First-principles data

BaAg<sub>2</sub>O<sub>2</sub> (barium silver oxide) in I4<sub>1</sub>/amd, No. 141 | r²SCAN | density: 6.902 g/cc | mean nearest-neighbour distance: 2.178 Å | unit-cell parameter a: 5.856 Å | c-axis lattice parameter: 10.81 Å | mean distance between the silver site and the 2 closest atoms: 2.077 Å
intermetallic IrMgIn<sub>3</sub> in Pm-3m, No. 221 | r²SCAN | density: 6.755 g/cc | mean nearest-neighbour distance: 2.797 Å | unit-cell parameter a: 5.166 Å | mean distance between the iridium site and the 6 closest atoms: 2.583 Å
Heusler TiCo<sub>2</sub>Al in Fm-3m, No. 225 | r²SCAN | density: 6.563 g/cc | mean nearest-neighbour distance: 2.511 Å | unit-cell parameter a: 5.799 Å | mean distance between the cobalt site and the 8 closest atoms: 2.511 Å [experiment: a = 5.85 Å (L2_1)]
intermetallic Sr<sub>2</sub>LiAl<sub>7</sub> in P-4m2, No. 115 | GGA-PBEsol | density: 2.808 g/cc | mean nearest-neighbour distance: 2.788 Å | unit-cell parameter a: 4.382 Å | c-axis lattice parameter: 11.43 Å | mean distance between the lithium site and the 4 closest atoms: 2.670 Å
intermetallic Mg<sub>3</sub>Pd<sub>4</sub>Cd<sub>2</sub> in P-3m1, No. 164 | r²SCAN | density: 7.969 g/cc | mean nearest-neighbour distance: 2.717 Å | unit-cell parameter a: 4.527 Å | c-axis lattice parameter: 8.492 Å | mean distance between the cadmium site and the 14 closest atoms: 2.967 Å
intermetallic TaMoRuIr<sub>5</sub> in Pmm2, No. 25 | r²SCAN | density: 19.01 g/cc | mean nearest-neighbour distance: 2.711 Å | unit-cell parameter a: 3.871 Å | length of lattice vector b: 3.896 Å | c-axis lattice parameter: 7.756 Å | mean distance between the iridium site and the 12 closest atoms: 2.746 Å
VSeS in R-3m, No. 166 | rev-vdW-DF2 | density: 4.890 g/cc | mean nearest-neighbour distance: 2.413 Å | unit-cell parameter a: 3.243 Å | c-axis lattice parameter: 72.47 Å | mean distance between the vanadium site and the 6 closest atoms: 2.414 Å
naquite (iron monosilicide), -3% isotropic strain within the (110) plane | HSE06 | density: 6.921 g/cc | mean nearest-neighbour distance: 2.210 Å | distance from iron to the closest atom in its first coordination shell: 2.188 Å | longest center-to-vertex distance in the Fe coordination polyhedron: 2.703 Å | ε<sub>zz</sub> (z normal to the (110) plane): 1.675 % [experiment: unstrained FeSi (P213): density 6.1 g/cm³ (300 K)]
Cs<sub>2</sub>NiCl<sub>5</sub> (cesium nickel chloride) in P4/mmm, No. 123 | r²SCAN | density: 3.202 g/cc | mean nearest-neighbour distance: 2.610 Å | unit-cell parameter a: 7.184 Å | c-axis lattice parameter: 5.041 Å | average Cl-site bond length (first coordination sphere): 2.331 Å
intermetallic CaMgCo<sub>4</sub> in F-43m, No. 216, -0.75% uniaxial strain parallel to [001] | GGA-PBEsol | density: 6.003 g/cc | mean nearest-neighbour distance: 2.572 Å | distance from magnesium to the closest atom in its first coordination shell: 2.852 Å | longest center-to-vertex distance in the Mg coordination polyhedron: 2.999 Å | average lateral strain: 0.276 %
InGaO<sub>3</sub> (indium gallium oxide) in Cmc2<sub>1</sub>, No. 36 | HSE06+D3 | density: 6.071 g/cc | mean nearest-neighbour distance: 1.905 Å | unit-cell parameter a: 3.249 Å | length of lattice vector b: 15.19 Å | c-axis lattice parameter: 5.156 Å | average O-site bond length (first coordination sphere): 2.005 Å
Sr2LuRuO6 in P4/mmm | r²SCAN (remark: not the ground state) | density: 6.605 g/cc | mean nearest-neighbour distance: 2.168 Å | unit-cell parameter a: 4.114 Å | c-axis lattice parameter: 8.130 Å | mean distance between the lutetium site and the 6 closest atoms: 2.098 Å
intermetallic MgLa<sub>3</sub>Ru in Pm-3m, No. 221, -0.5% isotropic strain within the (001) plane | r²SCAN | density: 5.357 g/cc | mean nearest-neighbour distance: 2.984 Å | distance from magnesium to the closest atom in its first coordination shell: 3.891 Å | longest center-to-vertex distance in the Mg coordination polyhedron: 3.908 Å | ε<sub>zz</sub> (z normal to the (001) plane): 0.367 %
intermetallic Nb<sub>2</sub>CoAl<sub>4</sub> in Cm, No. 8 | r²SCAN | density: 5.436 g/cc | mean nearest-neighbour distance: 2.611 Å | unit-cell parameter a: 10.55 Å | length of lattice vector b: 2.965 Å | c-axis lattice parameter: 7.026 Å | β (conventional cell): 101.5 deg
BaWSe<sub>3</sub> (barium tungsten selenide) in Pm-3m, No. 221 | GGA-PBEsol | density: 7.507 g/cc | mean nearest-neighbour distance: 2.696 Å | unit-cell parameter a: 4.979 Å | mean distance between the tungsten site and the 6 closest atoms: 2.490 Å
VMoWReSe<sub>8</sub> in Pmm2, No. 25 | r²SCAN+D3(BJ) | density: 7.949 g/cc | mean nearest-neighbour distance: 2.493 Å | unit-cell parameter a: 3.317 Å | length of lattice vector b: 12.63 Å | c-axis lattice parameter: 5.729 Å | mean distance between the vanadium site and the 6 closest atoms: 2.477 Å
Ti5Cu6Al in Immm | r²SCAN | density: 6.383 g/cc | mean nearest-neighbour distance: 2.562 Å | unit-cell parameter a: 4.199 Å | length of lattice vector b: 6.435 Å | c-axis lattice parameter: 12.47 Å | average Cu-site bond length (first coordination sphere): 2.781 Å
NbCrMo6 in P4/mmm | r²SCAN | density: 9.682 g/cc | mean nearest-neighbour distance: 2.706 Å | unit-cell parameter a: 4.432 Å | c-axis lattice parameter: 6.291 Å | mean distance between the chromium site and the 8 closest atoms: 2.694 Å
Cd<sub>3</sub>HgSeS<sub>3</sub> in Ima2, No. 46 | HSE06 | density: 5.581 g/cc | mean nearest-neighbour distance: 2.571 Å | unit-cell parameter a: 8.440 Å | length of lattice vector b: 8.431 Å | c-axis lattice parameter: 11.93 Å
intermetallic MgScCuZn in P4<sub>2</sub>/mmc, No. 131 | r²SCAN | density: 4.814 g/cc | mean nearest-neighbour distance: 2.811 Å
Cd<sub>2</sub>Al<sub>3</sub>GaS<sub>8</sub> (cadmium aluminum gallium sulfide) in C2, No. 5 | HSE06 | density: 3.276 g/cc | mean nearest-neighbour distance: 2.301 Å | unit-cell parameter a: 7.925 Å | length of lattice vector b: 10.20 Å | c-axis lattice parameter: 7.924 Å | β (conventional cell): 90.00 deg
Sr<sub>2</sub>LuO<sub>3</sub>F in P4/nmm, No. 129 | HSE06 | density: 5.952 g/cc | mean nearest-neighbour distance: 2.242 Å | unit-cell parameter a: 4.245 Å | c-axis lattice parameter: 12.92 Å | mean distance between the lutetium site and the 5 closest atoms: 2.141 Å
ScPb<sub>2</sub>TaO<sub>6</sub> (scandium lead tantalum oxide) in P2<sub>1</sub>/c, No. 14 | HSE06 | density: 9.188 g/cc | mean nearest-neighbour distance: 2.115 Å | unit-cell parameter a: 5.753 Å | length of lattice vector b: 5.728 Å | c-axis lattice parameter: 9.901 Å | β (conventional cell): 125.3 deg
Sr₂AsBr in R3̄m | HSE06 | density: 4.093 g/cc | mean nearest-neighbour distance: 3.148 Å | unit-cell parameter a: 4.557 Å | c-axis lattice parameter: 22.34 Å | mean distance between the bromine site and the 6 closest atoms: 3.398 Å
BiAsSe<sub>2</sub>Te in R-3m, No. 166 | HSE06+D3 | density: 6.914 g/cc | mean nearest-neighbour distance: 2.783 Å | unit-cell parameter a: 4.020 Å | c-axis lattice parameter: 58.63 Å | mean distance between the arsenic site and the 6 closest atoms: 2.804 Å
VSi<sub>2</sub>C<sub>3</sub> in Cmc2<sub>1</sub>, No. 36, Cmc21 ordered phase, 33% dissimilar pairs | r²SCAN | density: 3.728 g/cc | mean nearest-neighbour distance: 1.870 Å | unit-cell parameter a: 3.135 Å | length of lattice vector b: 16.82 Å | c-axis lattice parameter: 4.838 Å
Nb7Ru in Im-3m, +3% uniaxial strain along [001] | r²SCAN | density: 8.932 g/cc | mean nearest-neighbour distance: 2.832 Å | distance from ruthenium to the closest atom in its first coordination shell: 2.832 Å | longest center-to-vertex distance in the Ru coordination polyhedron: 2.832 Å | average lateral strain: -0.882 %
lead niobate (PbNb<sub>2</sub>O<sub>6</sub>) in Pmma, No. 51 | r²SCAN | density: 6.316 g/cc | mean nearest-neighbour distance: 2.027 Å | unit-cell parameter a: 10.37 Å | length of lattice vector b: 3.880 Å | c-axis lattice parameter: 6.392 Å [experiment: PbNb2O6 (phase not stated): density 6.6 g/cm³ (298 K)]
TiPtS<sub>2</sub>Se<sub>2</sub> in P-3m1, No. 164 | r²SCAN+rVV10 | density: 6.190 g/cc | mean nearest-neighbour distance: 2.473 Å | unit-cell parameter a: 3.571 Å | c-axis lattice parameter: 11.29 Å | mean distance between the platinum site and the 6 closest atoms: 2.485 Å
HfCrNb2C4 in C2/m | GGA-PBEsol | density: 8.971 g/cc | mean nearest-neighbour distance: 2.167 Å | unit-cell parameter a: 10.28 Å | length of lattice vector b: 3.143 Å | c-axis lattice parameter: 5.399 Å | β (conventional cell): 99.68 deg
CsMnFeCl<sub>6</sub> (cesium manganese iron chloride) in P312, No. 149 | GGA-PBEsol (remark: not the ground state) | density: 2.850 g/cc | mean nearest-neighbour distance: 2.515 Å | unit-cell parameter a: 6.311 Å | c-axis lattice parameter: 7.710 Å | mean distance between the iron site and the 6 closest atoms: 2.395 Å
YLuAg4O8 in I-4 | r²SCAN | density: 7.879 g/cc | mean nearest-neighbour distance: 2.105 Å | unit-cell parameter a: 5.883 Å | c-axis lattice parameter: 10.03 Å | mean distance between the silver site and the 4 closest atoms: 2.074 Å